Calculated properties

Crystal & Space group & System & Method & Result \\
\hline
Ca2CuWO6 & C2/m, No. 12 & - & HSE06 hybrid DFT & max. atomic spin moment m_s 0.757 μB \\
CsCl-type CoSi & Pm-3m, No. 221 & -1.5% equibiaxial strain in (001) & r2SCAN meta-GGA & DOS within ~0.2 eV of E_F 0.470 states/eV per atom; ⟨v_F⟩ 2.812 10⁵ m/s; spin polarization near E_F -59.14 %; max. atomic spin moment m_s 0.891 μB \\